Computed values

crystal & space group & theory & remark & result \\
\hline
Fm-3m Au(111) on Fd-3m PrMg2(111) & - & r2SCAN+rVV10 & - & work of separation 2.94 J/m²; shortest distance across 2.66 Å; contact potential 1.98 eV \\
P6$_{3}$/mmc CuS(0001) contact on I4$_{1}$/amd TiO$_{2}$(101) & - & r2SCAN+rVV10 with HSE06 band edges & this method failed a lab check: a barrier's change between two metals on one substrate & hole barrier 3.41 eV \\
P63/mmc VP(10-10) on Fm-3m SrTe(100) & - & r2SCAN+rVV10 with HSE06 band edges & this method failed a lab check: a barrier's change between two metals on one substrate & electron barrier 1.58 eV; hole barrier 0.622 eV \\
Fm-3m NaCl(100)/Ibam SiS$_{2}$(010) interface & - & r2SCAN+rVV10 with HSE06 band edges & - & valence offset (film less substrate) -0.562 eV; conduction offset (film less substrate) 2.25 eV \\
Sc$_{4}$GaTe$_{3}$ & Pm-3m & r2SCAN+rVV10 & - & density 5.43 g/cm³; energy above competing phases 98 meV/atom; cohesive energy 4.54 eV/atom; states at Fermi level 0.40 per eV per atom \\
I4/mmm Ba$_{2}$SnO$_{4}$(001)/P4$_{2}$/mnm TiO$_{2}$(100) interface, fit 2 & - & r2SCAN+rVV10 with HSE06 band edges & - & valence offset (film less substrate) 2.16 eV; conduction offset (film less substrate) 3.20 eV \\
P6$_{3}$/mmc Zr(10-11)/Pnma Ca$_{3}$SiO(110) interface & - & r2SCAN+rVV10 & this method failed a lab check: work of separation & work of separation 1.66 J/m² \\
Nb3Te4 & P63/m & DFT-r2SCAN & - & energy of formation -0.56 eV/atom \\
a-SiO$_{2}$/(Ge,Al)O$_{x}$/a-HfO$_{2}$ (Ge:Al = 75:25 in the interlayer) & - & DFT-r2SCAN & a learned potential made the glass & threshold shift 0.017 V; added thickness 2.52 Å; energy per cation from its crystalline oxide 0.375 eV \\
Im-3m W(110) contact on Fd-3m ZnAl$_{2}$O$_{4}$(100), fit 2 & - & r2SCAN+rVV10 with HSE06 band edges & this method failed a lab check: a barrier's change between two metals on one substrate & electron barrier 1.95 eV; hole barrier 4.09 eV \\
I-4 Zr$_{3}$Te(110) contact on Pcca BiGaO$_{3}$(001) & - & r2SCAN+rVV10 with HSE06 band edges & this method failed a lab check: a barrier's change between two metals on one substrate & electron barrier 0.981 eV; hole barrier 1.96 eV \\
R-3c ZnCO$_{3}$(10-14)/P4$_{2}$/mnm TiO$_{2}$(100) interface & - & r2SCAN+rVV10 & - & work of separation 0.720 J/m²; shortest distance across 1.99 Å; interface dipole -0.283 eV \\
P6$_{3}$/mmc MnBi(10-10)/P6$_{3}$/mmc MnSb(10-10) interface & - & r2SCAN+rVV10 & - & work of separation 1.81 J/m²; shortest distance across 2.82 Å; contact potential -0.230 eV \\
R-3c Ni3C(01-12) on P41212 SiO2(100) & - & r2SCAN+rVV10 with HSE06 band edges & this method failed a lab check: a barrier's change between two metals on one substrate & electron barrier 3.60 eV; hole barrier 3.95 eV \\
I4/mmm In(110) on Fm-3m Pt(111) & - & r2SCAN+rVV10 & - & work of separation 3.23 J/m²; shortest distance across 2.64 Å; contact potential -1.66 eV \\
Pm-3m CsHgF$_{3}$(100)/R-3m BaNiF$_{6}$(11-20) interface & - & r2SCAN+rVV10 with HSE06 band edges & - & valence offset (film less substrate) 2.73 eV; conduction offset (film less substrate) 1.08 eV \\
Fm-3m Au(110) contact on R-3m KNdTe$_{2}$(10-14) & - & r2SCAN+rVV10 with HSE06 band edges & this method failed a lab check: a barrier's change between two metals on one substrate; 4f levels left out & electron barrier 0.542 eV; hole barrier 1.05 eV \\
R-3m Bi$_{2}$Te$_{3}$(0001)/Pm-3m CsBr(110) interface & - & r2SCAN+rVV10 with HSE06 band edges & - & valence offset (film less substrate) 1.10 eV; conduction offset (film less substrate) -4.20 eV \\
P6$_{3}$/mcm Y$_{5}$Ge$_{3}$(10-10)/Pnma LaAsTe(101) interface & - & r2SCAN+rVV10 & this method failed a lab check: work of separation & work of separation 1.58 J/m² \\
P6$_{3}$/mmc CuScO$_{2}$(10-10)/Fd-3m Si(111) interface, fit 2 & - & r2SCAN+rVV10 & - & shortest distance across 1.72 Å \\
Ga(010) on La2SiO5(100) (X1 oxyorthosilicate structure) & - & r2SCAN+rVV10 & this method failed a lab check: a work of adhesion's change between two substrates & work of separation 0.880 J/m²; work of adhesion (at most twice the metal's surface energy) 0.878 J/m²; contact angle 110 degrees \\
Nd2ScSi2 & P4/mbm & DFT-r2SCAN & - & density 5.35 g/cm³; energy above competing phases -10 meV/atom; states at Fermi level 0.59 per eV per atom \\
Im-3m Mo(110)/Pbam Bi$_{2}$Al$_{4}$O$_{9}$(001) interface & - & r2SCAN+rVV10 & this method failed a lab check: work of separation & work of separation 1.67 J/m² \\
β-(Al0.375Ga0.625)2O3/β-(Al0.25Ga0.75)2O3 heterojunction, pseudomorphic on β-(Al0.375Ga0.625)2O3(−201) & - & a dielectric-dependent hybrid+SOC & this method failed a lab check: barrier for holes & hole barrier from the first layer into the second -0.0888 eV \\